[WC] ZnRuNb (No. 194): mean density of states in a window of roughly ±0.2 eV centred on E_F = 1.276 states/eV per atom
[r²SCAN] PdMg₃Ca₂ (No. 166): ΔE_f = -0.29 eV/atom
[HISS] V₂CPb (No. 194): K_0 = 143 GPa
[TASK] AlB2N3 (Cmc21), +1% biaxial strain in the (001) plane: computed minimum direct energy gap = 5.835 eV
[HSE] ordered Ir₃Si₀.₅Ge₀.₅ (No. 121), [001] axis strained uniaxially by +2.25%: computed band-gap energy = 0.00 eV
[GGA-PBEsol] Hf4IrAu (P4/mmm), +2% uniaxial strain along [001]: atomic volume = 19.2 A^3/atom
[GGA-PBEsol] Cu₂AgAu (No. 139): elastic modulus C13 = 148.6 GPa, elastic modulus C33 = 162.7 GPa, elastic modulus C44 = 79.05 GPa, ħω_p (directional average) = 8.293 eV, basal-plane Drude plasma energy ħω_p = 8.200 eV, intraband plasma frequency ω_p (E ∥ c) = 8.476 eV
[GGA-PBEsol] Cu₂La₂GeSi (No. 99): elastic modulus C33 = 107.5 GPa, elastic modulus C44 = 29.19 GPa, ħω_p (directional average) = 2.597 eV, basal-plane Drude plasma energy ħω_p = 2.986 eV, intraband plasma frequency ω_p (E ∥ c) = 1.549 eV, directionally averaged resistivity–mean free path product = 25.81 10⁻¹⁶ Ω m²
[r²SCAN] potassium hydrosulfide (No. 11): total (electronic + ionic) dielectric constant = 5.8
[r²SCAN] ordered Mg₀.₁₂₅Cd₀.₈₇₅O (No. 156): lowest Γ-point phonon frequency excluding acoustic modes (imaginary reported as negative) = 44.48 cm⁻¹, κ_l,avg (300 K) = 7.109 W/m-K, κ_ph(300 K) perpendicular to the c axis = 6.337 W/m-K, lattice thermal conductivity κ_L along c at 300 K = 8.652 W/m-K, orientation-averaged phonon thermal conductivity at 300 K for isotopically pure material = 7.282 W/m-K
[HSE03+SOC] ZrSi2-type hafnium digermanide, [001] axis strained uniaxially by +1%: mean density of states in a window of roughly ±0.2 eV centred on E_F = 0.270 states/eV per atom
[SevenNet-l3i5 (machine-learned potential)] CuKO (No. 139), +3% isotropic strain within the (001) plane (remark: without LO-TO splitting): top zone-centre optical mode = 547 cm⁻¹
[DFT-LDA] ThNBr (P4/nmm), -1.5% biaxial strain in the (001) plane, other dimensions held (remark: doubtful: it relaxed to a cell whose proportions differ from the given one's by over 8%; without LO-TO splitting): top zone-centre optical mode = 575 cm⁻¹
[LC-ωPBE] Pb₂K₂S₃ (No. 12) (remark: without LO-TO splitting): top zone-centre optical mode = 291 cm⁻¹
[HSE] fluorite-type PtSn2 (Fm-3m), +1.2% biaxial strain in the (110) plane: lowest Γ-point phonon frequency excluding acoustic modes (imaginary reported as negative) = 119.6 cm⁻¹
[GGA-PBEsol] Au₅Ta (No. 65): mean density of states in a window of roughly ±0.2 eV centred on E_F = 0.729 states/eV per atom, Hill-averaged shear modulus G_H = 35.61 GPa, E_VRH = 100.4 GPa, ν_H = 0.409, longitudinal wave speed c_L in a polycrystal = 3.510 km/s, v_t (polycrystal) = 1.374 km/s